Simulation summary

As measured, unstrained NNaO3 (R-3c) has a static permittivity of 5.2 (293 K). DFT-PBE gives NNaO3 (#155) (+2.25% [1-100]/[0001] shear strain) a static dielectric constant of 6.